DFT results

According to r²SCAN+rVV10, a free-standing (110) film of 8 cation layers cut from polar orthorhombic (Pca21) ZrO2 (polar axis c, with 3 × (O replaced by 2 F) on each face per 37 Å² cell) (remark: not checked against measurements; it may have no barrier to the lower form; only metastable) has an average bond length d of surface F atoms with 1 cation neighbor of 1.88 Å, a mean Bader charge on surface fluorine atoms coordinated to 1 cation of -0.65 e, an average surface M–F_2c bond length of 2.16 Å, a Bader partial charge averaged over surface fluorine atoms bridging 2 cations of -0.76 e, an average surface M–F_3c bond length of 2.27 Å and a Bader partial charge averaged over surface fluorine atoms bridging 3 cations of -0.78 e.